Simulation summary

Within PBEsol, hexagonal CoCu7 (P-6m2, #187) (on the lattice of AgCu7) is found to have an average DOS within approximately ±0.2 eV of the Fermi level of 0.790 states/eV per atom, a degree of spin polarisation around E_F of -54.73 % and a largest local magnetic moment (spin contribution) of 1.324 Bohr magnetons.